Computed values

formula & space group & method & remark & heat of formation [eV/atom] \\
\hline
Mn4Zn3Pd & Im-3m & WC & doubtful: it includes the strain energy of another functional's geometry & 0.0 \\